| Compound | Case | Method | Remark | Lattice thermal conductivity at 200 K [W/(m K)] | Lattice thermal conductivity at 400 K [W/(m K)] | Lattice thermal conductivity at 600 K [W/(m K)] |
|---|---|---|---|---|---|---|
| cubic diamond (C) | substitutional S impurity, with 1 × 10²⁰ cm⁻³ of charge-neutral defects | r2SCAN + T-matrix and Boltzmann transport | this method missed its lab check | 829 | 397 | 351 |